Simulation summary

crystal	symmetry	case	theory	d_max from Mg to its first coordination shell [Å]	mean transverse strain ε_trans [%]
Mg2Cd	Cmcm	+0.8% uniaxial strain along [010]	DFT (PBE)	3.251	-0.175